Computed values

Q: What does r2SCAN give for a-SiO2/a-InGaZnO4 interface with a nearby oxygen vacancy (mixed Si/Zn coordination (2 Si, 1 Zn), 1.6 Å inside a-SiO2 from interface 1) (remark: one site in one model; shallow levels aren't counted)?
A: The charge state stable throughout the band gap of amorphous InGaZnO4 is 2 e.

Q: What does r2SCAN give for interstitial O in a non-crystalline In-Ga-Zn mixed oxide (In:Ga:Zn = 4:1:1 by moles of metal) (where, in charge state 0, a peroxide bond joins an O bound to Zn (2.04 Å) and In (2.20, 2.46 Å) with an O bound to In (2.10, 2.35 Å), E_F at the conduction band bottom, referenced to half the energy of O2) (remark: a learned potential made the glass; not checked against measurements, and a related check on crystals missed; a single hole may be bound too weakly; one site in one model)?
A: The charged-state formation energy (q = -1) is 0.52 eV.

Q: What does LAK on r²SCAN geometries give for an O atom (bonded to 1 In and 3 Zn; 2.92 Å from the defect) at an O vacancy holding one H (charge +1; as H on metal; the missing O was bonded to 1 In, 1 Ga and 2 Zn; nearest metals Zn at 1.9 Å, In at 2.0 Å, Ga at 2.9 Å, Zn at 3.5 Å and Zn at 3.6 Å) in amorphous In-Ga-Zn oxide (In:Ga:Zn = 5:1:6) (remark: such values missed their lab check; a learned potential made the glass; includes a lasting rearrangement of the glass; the sign means little, as η is near 1)?
A: The ¹⁷O quadrupolar coupling constant C_Q is -0.65 MHz.

Task: estimate the r2SCAN result for a S-on-O substitution (SO) in bixbyite indium oxide (defect charge of +2).
Answer: QTAIM charge of a single O atom 1.7 Å away from the defect centre -1.18 e, QTAIM charge of a single In atom 2.4 Å away from the defect centre 1.79 e, mean QTAIM charge q(In) of 2 atoms 2.6 Å from the centre of the defect 1.88 e, mean QTAIM charge q(O) of 3 atoms 3.0 Å from the centre of the defect -1.28 e, In QTAIM charge (single atom, 3.3 Å from the defect centre, lower-valued of 2 site types there) 1.87 e and Bader charge of one In atom 3.3 Å from the defect center (higher value of the 2 types at that distance) 1.94 e

Task: estimate the transition-state theory on ωB97M-V//r²SCAN+rVV10 result for the reaction N-H* + TaCl5 → N-TaCl4* + HCl on amorphous Si3N4 surface with 4.3 NH2 nm⁻² and 4.3 NH nm⁻² (1.16 nm² supercell, gas pressure 10 Pa) (remark: r2SCAN+rVV10 missed its lab check on sticking probabilities; includes a surface proton's move; its edge-sharing tetrahedra may be unusually reactive; one patch of a glass that a learned potential made; the adsorbed by-product has given its proton to another atom; the slab has a lower form).
Answer: log10 of the net rate per site in s⁻¹ at 150 °C, ignoring competing reactions 0.6, log10 of the net rate per site in s⁻¹ at 250 °C, ignoring competing reactions 2.9, log10 of the net rate per site in s⁻¹ at 350 °C, ignoring competing reactions 3.9 and log10 of the net rate per site in s⁻¹ at 450 °C, ignoring competing reactions 4.0

Task: estimate the PBE0-D3(BJ) result for the gas-phase reaction AlH(CH3)Cl → AlHCl + CH3 (remark: not checked against measurements).
Answer: molar reaction enthalpy at 298 K 333.4 kJ mol⁻¹ and ΔrS at 298 K, 1 bar 141 J/(mol K)

Q: What does r²SCAN on HSE06 geometries give for an O vacancy (VO) in hexagonal lanthanum oxide (charge -2, spin 1, on the O site with 4 La at a mean 2.39 Å, about C3v symmetry, nucleus: O with 4 La at 2.34 to 2.43 Å, 4.64 Å from the atom with the most spin, mean of 3 alike)?
A: The ¹⁷O quadrupole coupling constant is -0.58 MHz and the N↑ − N↓ in the atom's Voronoi cell is 0.031 electrons.

Q: What does r²SCAN+rVV10 give for the band of the bend of OH bonded to two Hf (the 3rd highest in wavenumber of 5 such; one mode per cell) at the reacting site after the step O-H* + HfBr4 → O-HfBr3* + HBr on hydroxylated (-111) surface of monoclinic HfO2 with 2.3 terminal OH/nm² and 2.3 bridging OH/nm² (cell area 1.3 nm²) (remark: such values missed their lab check in r2SCAN+rVV10; the product may have lower forms)?
A: The harmonic vibrational frequency is 787 cm^-1.